Within vdW-DF2, CF<sub>3</sub>COOH/β-Mo<sub>2</sub>N(001) (clean surface) (coverage 0.69 per nm², intact) (remark: the surface is metastable, as it has a lower form) is found to have a shortest bond from adsorbate O to surface Mo of 2.10 Å.
Within rev-vdW-DF2, the cyclic adsorbate cyclo[CH(O)CHCHCHCH] on a Mo(111) slab is found to have a shortest O–Mo bond length between adsorbate and surface of 1.91 Å, a shortest C–Mo bond length between adsorbate and surface of 2.18 Å, a r(O–C) within the adsorbate of 1.42 Å and a longest C-C bond length in the adsorbate of 1.54 Å.